Simulation summary

Q: What does r2SCAN meta-GGA give for an In atom (bonded to 5 O; to 6 O without the defect; 3.11 Å from the defect) at interstitial H (charge +1; as a hydroxyl; nearest metals In at 2.6 Å, In at 2.7 Å, Zn at 2.8 Å, Zn at 3.0 Å and In at 3.1 Å) in amorphous InGaZnO4 of low density (5.53 g/cm³) (remark: such values missed their lab check, which had only other elements; a learned potential made the glass)?
A: The quadrupole coupling C_Q of ¹¹⁵In is 245 MHz and the field-gradient asymmetry η is 0.28.

Task: estimate the HSE06 on r²SCAN geometries result for an In atom (bonded to 5 O; 3.34 Å from the defect) at interstitial H (charge -1; as H on metal; nearest metals Zn at 1.7 Å, Ga at 1.7 Å, Zn at 2.3 Å, Zn at 2.7 Å and Ga at 3.1 Å) in amorphous In-Ga-Zn oxide (In:Ga:Zn = 4:1:1) (remark: such values missed their lab check, which had only other elements; a learned potential made the glass; usually not the lowest form at this charge).
Answer: quadrupole coupling C_Q of ¹¹⁵In -221 MHz

Q: What does LAK on r²SCAN geometries give for an In atom (bonded to 5 O; 3.90 Å from the defect) at interstitial H (charge -1; as a hydroxyl; nearest metals Zn at 2.6 Å, In at 2.6 Å, Zn at 3.0 Å, In at 3.0 Å and In at 3.2 Å) in In-Ga-Zn oxide (amorphous, 5:1:3 metal atomic ratio) (remark: such values missed their lab check, which had only other elements; a learned potential made the glass; it may ionize in a larger cell; metals trap two of the electrons, and in HSE06 such forms are almost never as stable as charge +1; includes a lasting rearrangement of the glass)?
A: The quadrupole coupling C_Q of ¹¹⁵In is 248 MHz.